compound & space group & system & functional & result \\
\hline
YInAl2N4 & I-4 & neutral In vacancy, 40-atom cell, from the pure elements & r2SCAN & formation energy E$_{f}$ 5.32 eV \\
α-Sr$_{2}$CrO$_{4}$ & - & - & PBEsol & DOS within ~0.2 eV of E$_{F}$ 0.385 states/eV per atom; near-E$_{F}$ spin polarization 90.76 %; largest local magnetic moment (spin contribution) 1.508 μB \\